DFT results

the gas-phase reaction Si(CH3)3(N(CH3)2) + Si(OH)(NH2)3 → Si(CH3)3(OSi(NH2)3) + HN(CH3)2, second reactant: a molecular model of a silanol on nitride; surface modeled: silicon nitride / transition-state theory with Eckart tunneling on ωB97M-V//ωB97X-D3(BJ) (remark: not checked against measurements) / high-pressure-limit log₁₀(reaction efficiency per collision) at 100 °C: -15.3 / high-pressure-limit log₁₀(reaction efficiency per collision) at 200 °C: -13.8 / high-pressure-limit log₁₀(reaction efficiency per collision) at 300 °C: -12.8 / high-pressure-limit log₁₀(reaction efficiency per collision) at 400 °C: -12.0
In4AsP3 in P-43m, no. 215, interstitial Al (Al_i), alloy with an ordered atomic arrangement / DD-RSH-CAM (remark: a further charge may be stable; a lower state may be missing; this method missed its lab check) / most positive thermodynamically stable charge state: 3 e / lowest stable net charge: 0.00 e
4H-SiC (P63mc) with Te on 6.25% of the Si sites (3.0×10²¹ cm⁻³), periodic array of neutral dopants, site beside 4 C (quasi-cubic), at the undoped r2SCAN lattice, site symmetry m, no spin-orbit coupling / HSE06 on r2SCAN geometries (remark: not checked against measurements; its carriers are neither clearly free nor bound) / calculated mean energy of the in-gap dopant band (minority spin, VBM = 0): 2.37 eV / calculated E_min − EV for the minority-spin impurity band in the band gap: 1.37 eV / calculated top of the spin-down (minority) in-gap impurity band, referenced to the valence band top: 2.89 eV / degree of filling of the minority-spin dopant band in the forbidden gap: 88 % / fraction of the minority-spin in-gap impurity band localized on Te: 35 % / degree of localisation of the minority-spin in-gap impurity band on the atoms neighbouring Te: 34 %
otherwise Br-covered Si(001)-2×1, reaction SiH2Cl2(g) → SiHCl2* + H* (dissociative adsorption) at the two atoms of one dimer (bare Si and bare Si), 2.36 nm² cell / r2SCAN+rVV10 / zero-point correction to Ea from the adsorbed state: -0.03 eV / ZPE correction to the transition state energy, referenced to the separated reactants: -0.01 eV / ΔE_ZPE of adsorption, prior to reaction: 0.02 eV / change in the product's energy relative to the separated reactants on including ZPE: 0.03 eV
amorphous In-Ga-Zn oxide (In:Ga:Zn = 4:1:1), O atom (bonded to 3 In and 1 Zn at 2.10 to 2.26 Å), defect-free, quenched sample 3 / HSE06 on r2SCAN geometries (remark: such values missed their lab check; a learned potential made the glass) / ¹⁷O QCC (C_Q): 2.62 MHz
Te-doped InP (F-43m, 6.1×10²⁰ cm⁻³, 3.12% of P sites substituted), periodic impurity array (q = 0), undoped r2SCAN+rVV10 latt. params., w/o SOC / HSE06 on r2SCAN geometries (remark: not checked against measurements) / ratio of free-electron concentration to dopant concentration: 1 / calculated band gap of the pristine host: 1.393 eV
thermal ALD of Ru on Ru(0001) from Ru(C2H5)Cp(CO)2, then chd, doses: 10 Pa for 2 s then 100 Pa for 10 s, with 5 s purges, chd: 1,3-cyclohexadiene / a mean-field microkinetic model on RPBE//rev-vdW-DF2 (worse than guessing on published processes) (remark: this model missed its lab check; the model has no sink for the precursor's carbon, so any that stays limits growth; no growth of Ru, with solid C favoured; that may be false, as this functional puts deposition too far uphill) / net Ru growth per cycle at 200 °C: 0.00 atoms/nm² / net Ru growth per cycle at 300 °C: 0.00 atoms/nm² / net Ru growth per cycle at 400 °C: 0.00 atoms/nm²
rhombohedral LaAlO3 in R-3c, no. 167, vacant O site (VO), lowest-energy configuration for each charge state / r²SCAN (remark: rough, as the host's stress is far from linear; the supercell may bias an open shell's anisotropy; not checked against measurements) / lowest principal elastic dipole moment at charge +1 and EF = Ev (positive sign: defect expands the lattice): -2.8 eV / intermediate principal value of the force dipole tensor (elastic dipole, positive for dilation of the crystal) in the +1 charge state, EF at the valence band top: 0.0 eV / maximum principal elastic dipole, charge +1, EF − E_VBM = 0 (positive for expansion): 0.0 eV
single Li atom on S-deficient freestanding monolayer 1T-SnS2, with a closest pair of S atoms removed from the top and bottom surfaces, adsorbed state, relaxed / r2SCAN+rVV10 (remark: this method missed its lab check) / d⊥ from the sheet mid-plane: 2.87 Å
gas-phase reaction AlH2(MeCp) → AlH + MeCpH, MeCpH: 1-methylcyclopentadiene / CCSD(T)//PBE0-D3(BJ) (remark: not checked against measurements) / enthalpy change for the reaction at 298 K: 192.8 kJ mol⁻¹
a parallel bilayer of CdI2-type CaCl2 on InSe in AbbA AbC stacking, sites lettered from the bottom, anions in capitals, strained to a common lattice / LDA (remark: not checked against measurements) / energy measured from the AbbA BcA stacking sequence: 54.90 meV per unit cell / spacing of the atomic planes bounding the van der Waals gap: 3.657 Å / dipole potential step (upper vacuum relative to lower vacuum): 71.1 mV
SiO2 (amorphous, OH surface density 4.1/nm²), etch step (*O)Si(OH)3 + H3PO4(g) → *OH + Si(OH)3(OPO(OH)2)(g) (H3PO4 breaking the last Si-O back bond; once the site has reacted with 2 H2O), surface Si with pre-reaction bonds to O of 1.61, 1.61, 1.63 and 1.65 Å, of which the 1.63 Å one breaks, lateral cell area 1.45 nm² / transition-state theory on HSE06-D3(BJ)//r2SCAN+rVV10 with a CCSD(T) cluster correction (remark: r2SCAN+rVV10 missed its lab check on barriers; a higher saddle may lie on the way; one patch of a glass that a learned potential made; one site of one small amorphous model; the products lie above the transition state; the surface is metastable, as it has a lower form) / log10 of the rate of passage through the TS in s⁻¹ per free site from the gas-phase reactant at 1 Torr and 600 °C: -5.3 / log10 k (k in s⁻¹, reaction from the adsorbed state, 25 °C): -22.2 / log10 k (k in s⁻¹, reaction from the adsorbed state, 250 °C): -8.1 / log10 k (k in s⁻¹, reaction from the adsorbed state, 600 °C): -0.6
bixbyite In2O3 in Ia-3, Al on In's site, charge +1, spin 1/2, on the In site with 6 O at a mean 2.19 Å, about C2 symmetry, nucleus: In with 6 O at 2.13 to 2.25 Å, 4.21 Å from the atom with the most spin, mean of 2 alike / HSE (remark: the isotropic part lacks core polarization) / Fermi contact hyperfine parameter a of ¹¹⁵In: -8.46 MHz / b(¹¹⁵In) (A∥ = a + 2b): 0.26 MHz
Cu2O(100) with bridging OH at an areal density of 5.6/nm², standing in for copper's native oxide, reaction O-H* + Hf(NO3)4 → O-Hf(NO3)3* + HNO3, supercell area of 1.43 nm² / r2SCAN+rVV10 / length of the new Hf-O bond in the product: 1.88 Å
Σ11 (332)[1-10] symmetric tilt grain boundary in CsCl-type RuAl / GGA-PBEsol (remark: not checked against measurements) / grain-boundary energy, γGB: 1.270 J/m2
intermediate in the gas-phase formation of MoH(O)2I and AlH2I from MoO2I2 and AlH3 via ligand exchange, on the singlet surface, new bonds made with the old ones still present / ωB97X-D3(BJ) / relative entropy at 298 K and 1 bar (vs. separated reactants): -143.2 J/(mol K) / r(Mo–Al) for the extra bond linking the two reactants: 3.15 Å / Mayer bond order of the extra molybdenum–aluminum bond connecting the two reactant fragments: 0.22 / total Hirshfeld charge of the reactant 1 fragment: 0.04 e
otherwise uncovered (10-10) surface of GaN, reaction Zn(C2H5)2(g) + NH2* → NH(ZnC2H5)* + C2H6(g) (exchange with a surface group; the two bonds swap partners) at a surface Ga atom, co-adsorbed H on an adjacent N, slab supercell with 1.32 nm² surface area per side / r2SCAN+rVV10 (remark: the saddle covers only a later part of the step) / ΔZPE‡ from the initial state of the path: -0.15 eV / ZPE correction to the transition state energy, referenced to the separated reactants: -0.08 eV
the gas-phase dissociative ionization e⁻ + MeCN → CN + CH3⁺ + 2 e⁻, parent molecule: acetonitrile / CCSD(T)//ωB97X-D3(BJ) / 0 K thermochemical threshold energy: 15.01 eV
clean InP(110), reaction Te (adatom) + P (top layer) → Te (top layer) + P (adatom) (an adatom's exchange into the top layer), 1.47 nm² cell / transition-state theory on rev-vdW-DF2//r2SCAN+rVV10 (remark: not checked against measurements; a lower path may exist) / log10(k/s⁻¹) at 400 °C: 1.9 / log10(k/s⁻¹) at 550 °C: 3.8 / log10(k/s⁻¹) at 700 °C: 5.2
an O vacancy with added H and F near the interface of amorphous HfO2 on amorphous In2O3, 0.0 Å into the amorphous HfO2 from interface 1 / HISS (remark: one site in one model; shallow levels aren't counted) / only stable charge state within the gap of amorphous In2O3: 2 e
N dangling bond (backed by two Si) near the interface of Si3N4 on Si(001), 0.5 Å into the amorphous Si3N4 from interface 2, total charge 0, reaction: N• + H2 → N-H + H / HISS (remark: one path at one site in one model; the released atom ends up bonded, not free; a carrier stays in the bands, so the reacting atoms have another charge; not checked against measurements) / energy barrier from the initial state to the transition state: 0.29 eV / reverse reaction barrier: 1.89 eV / ΔE = E_final − E_initial: -1.61 eV
hydroxylated (0001) surface of wurtzite ZnO with 5.6 bridging OH groups per nm², Ga atom (in C2H6Ga; bonded to 2 C, and to 2 O of the surface) of the adsorbed product of the step O-H* + GaMe3 → O-GaMe2* + CH4, at a coverage of 0.92/nm² / PBEsol ΔSCF on r2SCAN+rVV10 geometries (remark: not checked against measurements; the slab has an unscreened polarization field; the product may have lower forms) / Ga 2p3/2 binding energy shift relative to Ga bonded to 3 C in gas-phase trimethylgallium: -3.46 eV
dissociative attachment process e + BOBr → Br⁻ + BO in the gas phase / CCSD(T)//ωB97X-D3(BJ) (remark: not checked against measurements) / 0 K thermochemical threshold energy: 1.05 eV
dication [Ga(H2PO2)(H2O)5]²⁺ in water, octahedral, singlet, ligand bound by 1 O; ligand, in any protonation state: hypophosphite / ωB97M-V/SMD//B3LYP-D4 with no outer waters / Ga partial atomic charge (IAO): 1.38 e / total IAO charge on coordinated H2PO2: -0.52 e / average IAO charge per water ligand: 0.23 e / maximum hydrogen IAO charge: 0.455 e
Al2O3/Ge(001) interface with a nearby oxygen vacancy, within the amorphous Al2O3 layer, 3.5 Å from its boundary with the upper (001) face of Ge (interface 1), bonded neighbors of the site: 3 Al / HSE (remark: one site in one model; includes a wider rearrangement of the stack; not converged with the cell's size; a lower structure may be missing; this method missed its lab check) / effective correlation energy U for defect charge q = +1: -1.80 eV
electron-impact cracking of MoOBr4 gas to MoOBr3⁺ + Br + 2e⁻ / ωB97M-V//ωB97X-D3(BJ) (remark: not checked against measurements) / 0 K thermochemical threshold energy: 9.61 eV
gas-phase reaction SnH3(NCO) → SnH2 + HNCO / ωB97M(2)//PBE0-D3(BJ) (remark: not checked against measurements) / ΔH(298 K) of reaction: 125.9 kJ mol⁻¹
Cu in Fm-3m, Ta-B pair (Ta on Cu's site and interstitial B), 108-site supercell, 4.14 Å apart, sharing 1 host neighbour, B beside 6 Cu / RPBE on rescaled r2SCAN geometries (remark: not checked against measurements; the lone B has another site of nearly the same energy) / pair binding energy (positive when binding is favorable): 0.008 eV
zircon-type HfSiO4, vacant Hf site (VHf), charge -1, spin 1/2, about C1 symmetry, nucleus: Si with 4 O at 1.58 to 1.66 Å, 3.24 Å from the atom with the most spin / HSE (remark: this charge is never the stable one; the isotropic part lacks core polarization) / ²⁹Si principal hyperfine coupling constant (smallest in magnitude): 0.10 MHz / intermediate-magnitude principal value of the ²⁹Si hyperfine tensor: 1.11 MHz / silicon-29 hyperfine interaction along the principal axis of strongest coupling: 1.23 MHz
amorphous indium gallium zinc oxide with an atomic ratio of In:Ga:Zn = 2:2:1, Zn atom (bonded to 4 O at 1.90 to 2.05 Å), no defects, quench #8 / HSE06 on r2SCAN geometries (remark: such values missed their lab check; a learned potential made the glass) / ⁶⁷Zn quadrupolar coupling constant C_Q: 25.0 MHz
a shorted capacitor of wurtzite Al0.75Sc0.25N (0001) between Ni(111) electrodes, 8 cation planes thick, ordered alloy with zigzag chains of the rarer cation, fcc Ni strained to fit the film, abrupt single-domain model / LDA on r2SCAN+rVV10 geometries (remark: the same calculation in HSE06 missed its lab check) / electron barrier height for polarization directed away from the interface: 1.73 eV / electron barrier Φe at the interface with positive bound polarization charge: 1.99 eV / p-type SBH (polarization away from the interface): 1.81 eV / hole Schottky barrier height with polarization pointing toward the interface: 1.55 eV
ferroelectric LiTaO3, S dopant on an O site (SO) / DD-RSH-CAM / nearest-neighbor S-O distance (charge state +4): 1.58 Å / magnitude of the S displacement from its lattice site for defect charge +4: 1.47 Å / nearest-neighbor S-O distance (charge state +2): 1.66 Å / magnitude of the S displacement from its lattice site for defect charge +2: 0.77 Å / nearest-neighbor S-Li distance (charge state 0): 2.20 Å / magnitude of the S displacement from its lattice site for defect charge 0: 0.40 Å